First-principles data

Calculations on a single antimony adatom at an A-type step, with its square microfacet, on Ni(111) with r2SCAN+rVV10 yield an energy at the lower step edge relative to the terrace of -0.933 eV.
Calculations on a single copper adatom at an A-type step, with its square microfacet, on Re(0001) with r2SCAN+rVV10 yield an energy at the lower step edge relative to the terrace of -0.779 eV.
Calculations on a single tantalum adatom at a close-packed step of Nb(110) with DFT (PBEsol) yield an energy at the lower step edge relative to the terrace of -1.449 eV.
Calculations on a single tin adatom at an A-type step, with its square microfacet, on Hf(0001) with r2SCAN+rVV10 (remark: the slab's magnetism may be an artefact) yield an energy at the lower step edge relative to the terrace of -0.714 eV.
With RPBE, we obtain for a single Sb adatom at an A step (with a square microfacet) of Ru(0001) an energy at the lower step edge relative to the terrace of -0.912 eV.
Calculations on a single Pt adatom at a close-packed step of Pt(100) with r2SCAN+rVV10 (remark: the program warned about an electronic state) yield an energy at the lower step edge relative to the terrace of -0.170 eV.
Calculations on a single copper adatom at a close-packed step of Pd(100) with DFT (PBEsol) yield an energy at the lower step edge relative to the terrace of -0.329 eV.
With DFT (PBEsol), we obtain for a single molybdenum adatom at an A-type step, with its square microfacet, on Al(111) (remark: a lower site may have been missed; the adatom is metastable, as it's lower once it enters or rearranges the surface) an energy at the lower step edge relative to the terrace of -1.596 eV.
With RPBE, we obtain for a single Zr adatom at a close-packed step of fcc Co(100) an energy at the lower step edge relative to the terrace of -0.519 eV.